Computed values

Sn2SiSe3S (Cm), ordering with Cm symmetry, 39% of pairs unlike | r²SCAN | energy relative to the Cm ordering with 56% unlike pairs 6.162 meV atom⁻¹